Calculated properties

Compound; Symmetry; Case; Method; Remark; Result
solid Ga(C3H9As)I3 (C3H9As has SMILES C[As](C)C); -; molecular crystal, space group P-1; rev-vdW-DF2; -; "density 3.223 g/cm³; lowest optical phonon frequency ω_opt(Γ) 26 cm^-1"
TiSi2; Fddd; interstitial N, most stable site, N next to 2 Si and 1 Ti, N taken from N2 gas; RPBE on rescaled r2SCAN geometries; not checked against measurements; "solution energy without ZPE correction 1.04 eV; E_sol incl. r2SCAN ZPE 1.07 eV"
HNMe2 adsorbed on bare amorphous InGaZnO4; -; coverage 0.86 per nm², intact; r2SCAN+rVV10; "not checked against measurements; one small patch, and a learned potential made the glass"; adsorbate binding energy Eb (more negative = stronger binding) -1.93 eV
bare Ru(0001) slab; -; inhibitor layer of bis(dimethylamino)dimethylsilane (bound by SiMe2(NMe2)2 → SiC6H17N2* + ½ H2), 1.57 nm² cell; r2SCAN+rVV10; this method missed its lab check on layers' densities and losses; full-layer coverage, until sites run out or further molecules gain over 1.5 eV less than the first 1.9 molecules per nm²
Ru impurity in a Σ13 [001](510) symmetric tilt boundary of BCC Mo; -; substituting for Mo, 3.95 solute atoms per nm²; DFT (r2SCAN); -; "closest Ru-Mo approach 2.54 Å; smallest distance between two Ru atoms 3.15 Å; net Bader charge of the Ru solute atom -0.83 e; additional expansion perpendicular to the boundary plane vs. the clean boundary -0.08 Å"
2×1-reconstructed Si(100) with both atoms of each dimer terminated by one H apiece; -; (cyclopentadienyl)tris(dimethylamido)hafnium adsorbed, 1.18 nm² cell, gas at 10 Pa; transition-state theory on HSE06-D3(BJ)//r2SCAN+rVV10; not checked against measurements; lg θeq for molecular adsorption at 250 °C, with no reactions considered -8.1
gas-phase dissociative electron attachment e⁻ + Mo(EtCp)(CO) → Mo(EtCp)⁻ + CO; -; -; B2GP-PLYP-D3(BJ)//ωB97X-D3(BJ); "not checked against measurements; spin-contaminated"; 0 K thermochemical threshold energy 1.69 eV
gaseous GeH2(NH3); -; name: amminedihydridogermanium; binary-encounter-Bethe (BEB) theory on Hartree-Fock orbitals with an ωB97M-V threshold; not checked against measurements; "8 eV total electron ionisation (EI) cross-section 0.0326 Å²; 10 eV total electron ionisation (EI) cross-section 0.823 Å²; 12 eV total electron ionisation (EI) cross-section 1.72 Å²; 15 eV total electron ionisation (EI) cross-section 3.05 Å²; 20 eV total electron ionisation (EI) cross-section 4.77 Å²; 30 eV total electron ionisation (EI) cross-section 7.02 Å²"
Ti(NMe2)4 adsorbed on 4H-SiC(0001), with one OH on each top Si atom; -; coverage 1.02 per nm², intact; ωB97M-V//r2SCAN+rVV10; "not checked against measurements; an idealized termination"; adsorbate binding energy Eb (more negative = stronger binding) -0.82 eV
clean GaN(10-10); -; "reaction Mg(C5H5)2(g) → MgC5H5* + C5H5* (dissociative adsorption; MgC5H5 goes to the N atom and C5H5 to the Ga atom) at two bonded surface atoms (bare Ga and bare N), 1.32 nm² cell"; ωB97M-V//r2SCAN+rVV10; not checked against measurements; energy of reaction from isolated reactants to product, at the best site identified -1.26 eV
tetragonal-phase ZrO2 with space group P42/nmc; -; stress-free; HSE06 on r2SCAN+rVV10 geometries; -; calculated bandgap 5.71 eV
freestanding (111)-oriented monoclinic Hf0.5Zr0.5O2 (P21/c) thin film with a thickness of 5 cation layers; -; Hf and Zr in alternate planes, with 1 H2O taken up on each face per 49 Å² cell; r2SCAN+rVV10; "not checked against measurements; sensitive to the arrangement of H; the k-mesh can miss a band edge"; "χ (from bulk CBM, face with higher E_vac) 2.83 eV; EA (bulk band edge, lower-vacuum-level surface) 2.81 eV"
C; Fd-3m; Al interstitial defect (Al_i), charge +2, 1 unpaired electron, no free-carrier scattering, 1e20 defects/cm³; HSE06 (partly with r2SCAN force constants) + T-matrix and Boltzmann transport; "the same calculation in r2SCAN missed its lab check on dopants that give free carriers; leaves out scattering by the defect's spin or reorientation; from a small supercell, whose images affect the defect strongly"; "average inverse relaxation time for phonon-defect scattering at 4 THz 0.79 ns⁻¹; average inverse relaxation time for phonon-defect scattering at 6 THz 5.5 ns⁻¹; average inverse relaxation time for phonon-defect scattering at 8 THz 39 ns⁻¹; average inverse relaxation time for phonon-defect scattering at 12 THz 250 ns⁻¹; average inverse relaxation time for phonon-defect scattering at 16 THz 180 ns⁻¹; average inverse relaxation time for phonon-defect scattering at 24 THz 190 ns⁻¹"
ZnO; P6_3mc; wurtzite structure, in shear on (11-22) along [-1-123], other stresses relaxed; DFT (r2SCAN); this method missed its lab check; "ideal shear strength (first maximum of the true stress) 7.65 GPa; ideal-strength-to-shear-modulus ratio 0.159"
a free-standing (101) film of 4 cation layers cut from polar orthorhombic (Pca21) HfO2; -; polar axis c, 1×2 cell, with 1 × (O²⁻ added on the positive face and O²⁻ taken off on the negative face) per 73 Å² cell; HSE06 on r2SCAN+rVV10 geometries; not checked against measurements; E_rel of the parent crystal (reference: bulk monoclinic P21/c) 72.4 meV per cation
isolated O⁰–Ru⁰ atom pair; -; lowest electronic state found, relative to the separate atoms; scalar-relativistic PBE0; not checked against measurements; "E_int at R = 0.15 Å 11499.1 eV; E_int at R = 0.2 Å 6730.4 eV; E_int at R = 0.25 Å 4203.9 eV; E_int at R = 0.3 Å 2738.3 eV; E_int at R = 0.35 Å 1859.2 eV; E_int at R = 0.4 Å 1312.3 eV"